Calculated properties

formula & system & functional & remark & result \\
\hline
adsorbed antimony cluster of 2 atoms on single-layer MoTe2 & lowest form found, unreacted with the surface & HSE06+D3(BJ)//r²SCAN+rVV10 & the same calculation in r2SCAN+rVV10 missed its lab check & binding energy per atom against isolated adatoms (positive if bound) 1.12 eV; energy to detach one atom as an isolated adatom 2.23 eV; binding energy per atom against free atoms (positive if bound) 1.80 eV \\
3-atom zinc cluster adsorbed on the hydrogen-passivated 4H-SiC(0001) surface (one H per outermost Si) & lowest form found, unreacted with the surface & rev-vdW-DF2 & the same calculation in r2SCAN+rVV10 missed its lab check & binding energy per atom against isolated adatoms (positive if bound) 0.08 eV; energy to detach one atom as an isolated adatom 0.20 eV; energy per atom relative to the bulk metal 0.93 eV; binding energy per atom against free atoms (positive if bound) 0.18 eV \\
clean Ta-terminated θ-TaN(0001) surface with an adsorbed Mn_5 cluster & lowest form found, unreacted with the surface & PBEsol & the same calculation in r2SCAN+rVV10 missed its lab check; a larger cell may hold a lower, longer shape & binding energy per atom against isolated adatoms (positive if bound) 0.38 eV; energy to detach one atom as an isolated adatom 0.65 eV; binding energy per atom against free atoms (positive if bound) 4.15 eV; energy to split into adsorbed clusters of 3 and 2 atoms 0.60 eV \\
6-atom cobalt cluster supported on the bare (10-10) surface of wurtzite ZnO & lowest form found, unreacted with the surface & HSE06+D3(BJ)//r²SCAN+rVV10 & the same calculation in r2SCAN+rVV10 missed its lab check; a larger cell may hold a lower, longer shape; rests on an intact structure that is metastable against reacting with the surface; the program warned about an electronic state; the flat form isn't level & binding energy per atom against isolated adatoms (positive if bound) 0.51 eV; binding energy per atom against free atoms (positive if bound) 2.53 eV; energy to split into adsorbed clusters of 4 and 2 atoms 1.35 eV \\
a 3-atom Cu cluster on Si(111), with one CH3 on each top Si atom & lowest form found, unreacted with the surface & r²SCAN+rVV10 & this method missed its lab check; an atom lies within the surface; may include a change of the surface itself; the lowest form lies wholly beneath the top layer; a much lower form may have been missed; rests on an intact structure that is metastable against reacting with the surface; the flat form may be barely stable, or a saddle; the flat form isn't level & binding energy per atom against isolated adatoms (positive if bound) 0.10 eV; energy to detach one atom as an isolated adatom 0.24 eV \\
a 3-atom Ru cluster on bare InP(110) & lowest form found, including any reaction with the surface & r²SCAN+rVV10 & this method missed its lab check; an atom lies within the surface; it reacts with the surface, and a lower structure may well be missing & binding energy per atom against isolated adatoms (positive if bound) 0.88 eV; energy per atom relative to the bulk metal 0.90 eV \\
cluster of 2 rhenium atoms on hydroxylated monoclinic HfO2(-111) with terminal and bridging OH densities of 2.3 and 2.3 per nm² & lowest form found, including any reaction with the surface & HSE06+D3(BJ)//r²SCAN+rVV10 & the same calculation in r2SCAN+rVV10 missed its lab check; may include a change of the surface itself; it reacts with the surface, and a lower structure may well be missing & binding energy per atom against isolated adatoms (positive if bound) 1.86 eV \\
a 6-atom Nb cluster on Ag(111) & lowest form found, unreacted with the surface & RPBE & the same calculation in r2SCAN+rVV10 missed its lab check & binding energy per atom against isolated adatoms (positive if bound) 2.41 eV; energy to detach one atom as an isolated adatom 2.49 eV; energy per atom relative to the bulk metal 1.83 eV; binding energy per atom against free atoms (positive if bound) 4.55 eV; energy to split into adsorbed clusters of 4 and 2 atoms 2.18 eV; energy to split into adsorbed clusters of 3 and 3 atoms 2.50 eV \\
Ir 4-atom cluster on α-cristobalite SiO2(101) with 4.9 Cl per square nanometre & lowest form found, unreacted with the surface & r²SCAN+rVV10 & this method missed its lab check; a much lower form may have been missed; rests on an intact structure that is metastable against reacting with the surface; the flat form may be barely stable, or a saddle; the heaped form may be barely stable, or a saddle & binding energy per atom against isolated adatoms (positive if bound) 2.13 eV; energy to detach one atom as an isolated adatom 3.42 eV; energy per atom relative to the bulk metal 3.85 eV; binding energy per atom against free atoms (positive if bound) 3.73 eV \\
adsorbed manganese cluster of 2 atoms on single-layer MoS2 & lowest form found, unreacted with the surface & PBEsol & the same calculation in r2SCAN+rVV10 missed its lab check; rests on an intact structure that is metastable against reacting with the surface & binding energy per atom against isolated adatoms (positive if bound) 0.39 eV; energy to detach one atom as an isolated adatom 0.78 eV \\
adsorbed Mg cluster of size n = 2 on Rh(111) & lowest form found, unreacted with the surface & r²SCAN+rVV10 & this method missed its lab check; the slab's magnetism may be an artefact & binding energy per atom against isolated adatoms (positive if bound) -0.03 eV; energy to detach one atom as an isolated adatom -0.06 eV; energy per atom relative to the bulk metal -0.98 eV; binding energy per atom against free atoms (positive if bound) 2.80 eV \\
3-atom bismuth nucleus on clean WC(0001) (W-terminated) & lowest form found, unreacted with the surface & PBEsol & the same calculation in r2SCAN+rVV10 missed its lab check & binding energy per atom against isolated adatoms (positive if bound) 0.11 eV; energy to detach one atom as an isolated adatom 0.29 eV; binding energy per atom against free atoms (positive if bound) 4.54 eV \\
a 5-atom Al cluster on monolayer 1T-HfS2 & lowest form found, unreacted with the surface & rev-vdW-DF2 & the same calculation in r2SCAN+rVV10 missed its lab check & binding energy per atom against isolated adatoms (positive if bound) -0.13 eV; energy to detach one atom as an isolated adatom -0.36 eV; energy per atom relative to the bulk metal 0.94 eV; binding energy per atom against free atoms (positive if bound) 2.40 eV \\
a 5-atom In cluster on bare β-Mo2N(001) & lowest form found, unreacted with the surface & RPBE & the same calculation in r2SCAN+rVV10 missed its lab check & binding energy per atom against isolated adatoms (positive if bound) 0.11 eV; energy to detach one atom as an isolated adatom 0.11 eV; binding energy per atom against free atoms (positive if bound) 2.30 eV; energy to split into adsorbed clusters of 3 and 2 atoms 0.30 eV \\